DFT results

Calculations on Cs2CuSb (Cmcm) with r2SCAN+rVV10 yield a field gradient Vzz (Cs) of -3.92 ×10²¹ V/m², a field gradient's asymmetry (Cs) of 0.07, a quadrupole coupling size (Cs) of 0.325 MHz, a highest NQR line (Cs) of 0.070 MHz, a field gradient Vzz (Cu) of -8.99 ×10²¹ V/m² and a field gradient's asymmetry (Cu) of 0.22.
Calculations on Zr5Ni2Ir (I4/mcm) with r2SCAN yield a field gradient Vzz (Ni) of 5.39 ×10²¹ V/m², a field gradient's asymmetry (Ni) of 0.51, a quadrupole coupling size (Ni) of 21.1 MHz and a highest NQR line (Ni) of 11.0 MHz.